First-principles data

compound	space group	system	method	remark	result
BeMg6Te7	R3	-	PBEsol	-	bulk modulus B0 39 GPa
Sr2Ti2As2OF2	I4/mmm	on the lattice of Sr2Ti2Sb2OF2	r2SCAN	-	electronic density of states near the Fermi level (within about 0.2 eV) 0.394 states/eV per atom
CdHfN2	I41/amd	with the lattice vectors of ZnHfN2	HSE06	-	onset of the high-absorption region (α ≥ 10/μm) 4.157 eV; R at 589 nm 22.96 %; index of refraction n for 589 nm light 2.840; 589 nm extinction coefficient 0.000; index of refraction n for 193 nm light 2.301; 193 nm extinction coefficient 1.710
SnGeO2	P4/nmm	-	rev-vdW-DF2	-	V/N 16.1 Å³ per atom
NiAs-type TiTe	-	-	PBEsol	-	electronic density of states near the Fermi level (within about 0.2 eV) 0.633 states/eV per atom; average Fermi velocity 2.100 10⁵ m/s
LaNiO6Cl	P312	-	mBEEF	not the ground state	formation enthalpy -1.06 eV/atom
Ti3V2Cr3	Immm	-	PBEsol	-	electronic density of states near the Fermi level (within about 0.2 eV) 1.440 states/eV per atom
Sc6C	P-31m	-	MS0	-	electronic density of states near the Fermi level (within about 0.2 eV) 1.540 states/eV per atom
Pb7S5Se2	C2/m	-	PET-MAD-S 1.6 (machine-learned potential)	without LO-TO splitting	highest phonon wavenumber at q = 0 (without LO–TO splitting) 219 cm-1
Mo3Au5	Cmmm	-	MS1	-	electronic density of states near the Fermi level (within about 0.2 eV) 0.945 states/eV per atom
HfPt2S6	P-31m	-	MACE-MPA-0+D3(BJ) (machine-learned potential)	-	wavenumber of the lowest-lying optical phonon at the Brillouin zone centre (negative if imaginary) -47.03 cm-1
Cr2Ir	Fd-3m	-	PBEsol	-	lattice constant a 6.603 Å; mass density 13.67 g/cm^3; average nearest-neighbour interatomic distance 2.469 Å
MnZrO3	R3c	+0.75% biaxial strain parallel to (0001)	PBEsol	-	calculated band-gap energy 1.78 eV
VSnPtSe6	Cm	spins alternating (001) planes	HSE12	-	maximum atom-resolved spin moment 1.909 μ_B
NbPt5Pd2	I4/mmm	with the lattice vectors of NbPt5Cu2	PBEsol	-	electronic density of states near the Fermi level (within about 0.2 eV) 0.843 states/eV per atom
WHf2Si2C5	R3m	-	r2SCAN	-	formation enthalpy -0.03 eV/atom